Formula  Symmetry  System  measured  Method  Remark  Result
YAlO3  Imma  zirconium atom occupying an yttrium lattice site, 1 out of 8  -  HSE06@PBE  -  calculated maximum gap around the Fermi energy 4.911 eV; calculated E_LUMO − E_HOMO 1.264 eV; net magnetic moment of the simulation cell (spin only) 1 Bohr magnetons; largest single-site spin moment (m_max) 0.550 Bohr magnetons
InCl (100) surface  Cmcm  d_slab = 4.3 Å  -  DFT (LDA)  -  ionisation energy 5.69 eV
TiCrC2  R-3m  -  -  DFT-PBEsol  -  electronic DOS in a window of about ±0.2 eV centered on the Fermi energy 0.479 states/eV per atom; average band velocity magnitude at EF 2.878 10⁵ m/s
TaNbW2S8  -  isolated sheet  -  DFT-PBE  -  formation energy per atom -0.95 eV atom⁻¹
Nb2C  -  slab cut parallel to the (10-10) plane, around 8 angstroms thick, outermost niobium swapped out for tantalum  -  DFT-PBE  -  electronic DOS in a window of about ±0.2 eV centered on the Fermi energy 0.927 states/eV per atom
TiO2-II  Pbcn  (010) surface, 5.6 Å film  TiO2 (phase not stated): ionisation energy 7.3 eV  SCAN  -  ionisation energy 7.70 eV
Zn2SeTe (11-20) surface  P3m1  d_slab = 8.4 Å  bulk ZnSe0.5Te0.5 (alloy, F-43m): band gap 2.3 eV  HSE06@PBE  -  calculated direct band gap 2.735 eV
gamma-Ge3N4  -  sulfur atom occupying a nitrogen lattice site, 1 out of 16  -  DFT-PBEsol  -  substitution energy 2.44 eV
Mg4Sb2O (001) surface  I4/mmm  d_slab = 21.6 Å  -  DFT-PBEsol  -  average nearest-neighbour interatomic distance 2.396 Å; separation of the film's two opposite outermost atomic planes 18.82 Å; shortest interatomic distance d_min 2.157 Å
rocksalt HfN  -  sulfur atom occupying a nitrogen lattice site, 1 out of 16  -  DFT-PBEsol  -  lattice constant a 4.542 Å; average nearest-neighbor distance at the 6-coordinate dopant site 2.431 Å; ΔV/V (per-atom volumes) 3.005 %
GaBP2 (11-20) surface  P3m1  d_slab = 7.0 Å  -  DFT-PBEsol  -  average nearest-neighbour interatomic distance 2.028 Å; separation of the film's two opposite outermost atomic planes 6.035 Å; shortest interatomic distance d_min 1.899 Å
GeSb2Se4  R3m  -  -  rev-vdW-DF2  doubtful: the gap is so narrow that the bands may be inverted  electron effective mass m* 0.17 mₑ
CSi2  P-3m1  (10-10) surface, 5.5 Å film  -  rev-vdW-DF2  -  workfunction 4.86 eV
AgCuS2  P21/c  (010) surface, 9.3 Å film  -  DFT-PBE  -  surface energy σ 0.76 J m-2
CaAs2O6  P-31m  germanium atom occupying an arsenic lattice site, 1 out of 6  -  revTPSS  -  net magnetic moment of the simulation cell (spin only) 1 Bohr magnetons; largest single-site spin moment (m_max) 0.089 Bohr magnetons
bcc In (111) surface  -  d_slab = 6.6 Å  In (I4/mmm): mean surface energy 0.674 J/m² (high temperature, near melting point)  WC  doubtful: it includes the strain energy of another functional's geometry  surface energy σ 0.47 J m-2